{"compound": "B6P2AsSb3", "space_group": "P3m1", "system": "ε_biax = -0.8% in the (10-10) plane", "method": "DFT-LDA", "energy relative to the unstrained cell [meV/atom]": 1.968, "mean in-plane stress, positive in tension [GPa]": -2.663}
{"compound": "GaSeBr", "space_group": "P21/m", "method": "HSE06+D3", "calculated smallest direct gap [eV]": 3.232}
{"compound": "Ge7Si3C4", "space_group": "R3m", "method": "GAM", "energy of formation [eV/atom]": 0.63}
{"compound": "V5WC3 (vanadium tungsten carbide)", "space_group": "P3m1", "system": "in the unit cell of Nb5WC3", "method": "HSE", "remark": "doubtful: this method may have relaxed the cell to another structure than the given one", "density of states within about 0.2 eV of the Fermi level [states/eV per atom]": 0.364}
{"compound": "Lu2RuAgC (lutetium ruthenium silver carbide)", "space_group": "P4/mmm", "system": "in the unit cell of La2RuAgC", "method": "LAK", "density of states within about 0.2 eV of the Fermi level [states/eV per atom]": 0.517}
{"compound": "BeCdHgSe3", "space_group": "P3m1", "method": "GGA-PBEsol", "volume [Å³/atom]": 24.4}
{"compound": "Mg5Pd", "space_group": "P-62m", "method": "revTPSS", "density of states within about 0.2 eV of the Fermi level [states/eV per atom]": 0.377}
{"compound": "Ga2SeTe2", "space_group": "Cm", "method": "r²SCAN", "mean electronic relative permittivity": 8.179, "long-wavelength refractive index (mean over directions)": 2.860}
{"compound": "Cd2MgSbClI2", "space_group": "Pm", "method": "DD-r²SCANH", "calculated smallest direct gap [eV]": 2.077}
{"compound": "spinel ZnGa2O4", "space_group": "Fd-3m", "method": "AM05", "calculated smallest direct gap [eV]": 2.827}
{"compound": "Mg3Zn3S2Se4", "space_group": "Cm", "system": "+2% uniaxial strain along [010], other dimensions held", "method": "GGA-PBEsol", "energy relative to the unstrained cell [meV/atom]": 2.517, "uniaxial stress, positive in tension [GPa]": 1.726}
{"compound": "CaGeCl4", "space_group": "C2/m", "method": "RS-DDH", "calculated smallest direct gap [eV]": 5.077}